{"compound": "LiSrBi", "space_group": "P63/mmc", "method": "r²SCAN", "total magnetic moment per atom [μB per atom]": 0.00}
{"compound": "As1 Mg1 Ni1", "space_group": "Pnma, no. 62", "method": "r²SCAN", "volume [A^3/atom]": 15.7}
{"compound": "Al1 Ge1 Se1", "space_group": "R-3m, no. 166", "method": "r²SCAN+rVV10", "heat of formation [eV per atom]": -0.57}
{"compound": "In1 Nb1 O3", "space_group": "R-3, no. 148", "method": "vdW-DF-cx", "volume [A^3/atom]": 16.9}
{"compound": "F3 Ge1", "space_group": "R-3, no. 148", "method": "DD-r²SCANH with spin-orbit coupling", "Eg^dir − Eg (DD-r2SCANH) [eV]": 0.17}
{"compound": "Li3CoF6", "space_group": "Pna21", "method": "r²SCAN+U", "theoretical density [g/cc]": 3.26, "energy relative to competing phases [meV atom⁻¹]": 2}
{"compound": "Cu2 S4 Ti1 Tl2", "space_group": "P42/mcm, no. 132", "method": "r²SCAN", "volume [A^3/atom]": 22.2}
{"compound": "F8 Hg2 Rb1 Ta1", "space_group": "P-31c, no. 163", "method": "HSE06, of the electrons alone, at long wavelengths", "birefringence magnitude": 0.123, "optical index n": 1.427}
{"compound": "Ca2 Pd1 Pt2", "space_group": "Immm, no. 71", "method": "GGA-PBEsol", "total magnetic moment per atom [μB per atom]": 0.00}
{"compound": "KY2PS2", "space_group": "P-3m1", "method": "r²SCAN", "volume [A^3/atom]": 24.9}
{"compound": "B2 Rh2 Th1", "space_group": "I4/mmm, no. 139", "method": "r²SCAN", "heat of formation [eV per atom]": -0.70}
{"compound": "Ca1 Mg2 Sb2", "space_group": "P-3m1, no. 164", "method": "an optimally tuned hybrid with spin-orbit coupling", "calculated energy band gap [eV]": 1.36}
{"compound": "Ag1 Nd1 Sb2", "space_group": "P4/nmm, no. 129", "system": "wavelength: 633, thickness: 10", "method": "r²SCAN+rVV10", "b* color value (+ yellow, − blue)": 1, "CIELAB chroma C*ab": 1, "solar absorption efficiency of a flat surface [%]": 47, "daylight transmittance at a film thickness of 10 nm [%]": 29, "hyperbolic window width ΔE [eV]": 0.52, "polarised reflectance contrast ΔR at 633 nm [points]": 2}
{"compound": "K2 Pd3 Te4", "space_group": "Fmmm, no. 69", "method": "r²SCAN+rVV10", "highest hole effective mass in any crystal direction [m_0]": 0.91, "energy separation to the next band at the valence band maximum [eV]": 0.85, "minimum energy separation to the next conduction band for states near the CBM [eV]": 1.05, "minimum splitting between the top two valence bands near the VBM [eV]": 0.65, "average effective mass of the heavier carrier [m_0]": 0.64}
{"compound": "Au1 Sc1 Si1", "space_group": "P-6m2, no. 187", "system": "element: Au", "method": "r²SCAN, harmonic", "1D u_rms(Au) at 298 K (r2SCAN) [angstrom]": 0.075}
{"compound": "Ga2 Ni1 Sc1", "space_group": "Cmcm, no. 63", "method": "r²SCAN", "heat of formation [eV per atom]": -0.69}